DFT results

Task: estimate the r2SCAN+rVV10 result for Si on Se's site in rock-salt PbSe [Fm-3m] (remark: this charge state isn't settled).
Answer: Q_Bader(Si), q = +4 0.91 e and Q_Bader(Si), q = -2 -0.80 e